Computed values

[HSE06 hybrid DFT] 2H-molybdenum disulfide, complex formed by substitutional rhenium on the molybdenum site and substitutional carbon on the sulfur site (Re_{Mo}–C_{S}), 2H polytype, lattice fixed to experiment, defect charge +1, point group Cs: C-Re bond distance at the defect site = 2.000 Å